Simulation summary

r²SCAN+rVV10 run on tetragonal Hg₅Cd₅Te₂Se₂S₆ (I-4) finished: modulus of rigidity (G) = 14 GPa, Young's modulus = 39 GPa